Simulation summary

[r2SCAN meta-GGA] alpha-quartz SiO2 (P3221), Ga on Si's site next to Hf on Si's site (remark: Ga_Si–Hf_Si(0) has rearranged away from the named sites; Ga_Si–Hf_Si(-1) is lower with its parts further apart): (0/−) CTL above the VBM = 1.00 eV
[r2SCAN+U] Ca₂Ni₀.₅Co₀.₅WO₆ (P2₁/c, #14), substitutionally disordered alloy: formation energy from the elements = -2.6 eV atom⁻¹
[r2SCAN+rVV10 with HSE06 band edges] CdAg₂SiSe₄ (I-42m, #121), Se_Cd defect, defect formation energy minimized over growth conditions (remark: further charges may be stable): E_f(q = +2, EF = E_VBM) = 1.66 eV, E_f(q = +1, EF = E_VBM) = 1.12 eV, E_f(q = 0, EF = E_VBM) = 0.89 eV, E_f(q = -1, EF = E_VBM) = 1.78 eV, E_f(q = -2, EF = E_VBM) = 2.97 eV
[HSE06 hybrid DFT] lithium magnesium indium selenide (LiMg₂InSe₄) (Pmn2₁, #31), Sn_In defect: (+/0) CTL above the VBM = 2.19 eV, (+/0) CTL below the CBM = 0.92 eV, (0/−) CTL above the VBM = 2.49 eV, (0/−) CTL below the CBM = 0.62 eV
[r2SCAN meta-GGA] tetragonal sodium thiophosphate(001) surface (P-42₁c, #114), terminated by 2 S, with Na beneath: displacement of surface sulfur atoms away from the middle of the slab = 0.10 Å
[r2SCAN+rVV10] K₃BAs₂(11-1) surface (C2/c, #15), K-terminated, with As beneath: γ_surf = 0.3 J/m²
[r2SCAN meta-GGA] La2Co2Ga2C (C2/m), (001) surface, ending in La over Ga: work function = 2.6 eV
[r2SCAN with HSE06 band edges] MgBa₃Sb₂O₉ (P6₃/mmc, #194), V_Ba defect, Wyckoff position 4f (1/3, 2/3, 0.09): zero-phonon line for electron capture in charge state -1 = 3.68 eV, lattice relaxation energy for electron capture by the -1 charge state = 1.21 eV, average vibrational quantum for electron capture by a centre of charge -1 = 50 meV, lower bound on the Huang–Rhys factor S for electron capture in charge state -1 = 24.5, classical barrier for electron capture by multiphonon emission at a center of charge -1 = 1.25 eV, photoluminescence peak energy for radiative recombination of a conduction-band electron with the defect in charge state -1 = 2.46 eV
[r2SCAN with HSE06 band edges] Cd3BeS4 (I-42m), interstitial S: luminescence band width at room temperature for capture of an electron by the defect with charge +1 = 0.38 eV
[r2SCAN meta-GGA] barium palladium sulfide (BaPd₂S₄) (P2₁/m, #11), (201) surface plane, terminated by S (out of 3 S), with S, 2 S (out of 3 S) and BaPd beneath, from the bulk band edges: ionization potential (IP) = 5.2 eV
[HSE06 hybrid DFT] Bi₁₄O₃₆Se₅ (C2, #5), Biᵢ defect: (3+/+) CTL above the VBM = 2.43 eV, (3+/+) CTL below the CBM = 1.43 eV
[r2SCAN+rVV10 with HSE06 band edges] C₁₂H₁₆CaK₂N₁₂O₁₆ (C2/m, #12), Ca_K defect, μi fixed by the host's decomposition phases (remark: further charges may be stable): E_f(q = +1, EF = E_VBM) = -2.00 eV, E_f(q = 0, EF = E_VBM) = 2.61 eV